wolframite-type ScTaO4 in P2/c by r²SCAN+rVV10 → density 6.94 g/cc, decomposition energy ΔEd (compound minus competing phases) -75 meV/atom, cohesive energy 7.49 eV per atom
Sr2PtGa in R3m by r²SCAN → intermediate-to-maximum principal plasma frequency ratio 1, total solar absorptance of a smooth, flat surface 39 %, daylight transmittance at a film thickness of 10 nm 52 %, plasmonic quality factor −ε1/ε2 at 633 nm 1.01, R at 633 nm 60 %, ΔR between polarizations at 633 nm 25 points